DFT results

[HSE06 (partly with r2SCAN force constants) + T-matrix and Boltzmann transport] monoclinic ZrO₂, fluorine substituting for oxygen (F_O), O_3c site, defect charge +1, N_def = 1×10²⁰ cm⁻³, scattering by carriers omitted, BTE-RTA, 300 K (remark: the same calculation in r2SCAN missed its lab check on dopants that give free carriers; the defect's scattering is probably a little low; the host's anharmonic force constants fit less well than usual): phonon mean free path (below which 50% of the heat is carried) = 27 nm